First-principles data

- CdIn16Ge7Te32 in I-4, (101) facet: r²SCAN surface energy 0.18 J/m2